Computed values

CoCuSnBi in P3m1, (11-20) surface, 8.1 Å film by r²SCAN → mean nearest-neighbour distance 2.533 angstrom, separation of the film's two opposite outermost atomic planes 6.444 angstrom, minimum distance between any two atoms 2.487 angstrom